Calculations on SnFeLaO$_5$ [P2$_1$2$_1$2$_1$] with r2SCAN+U+rVV10 yield a formation energy of -2.50 eV/atom.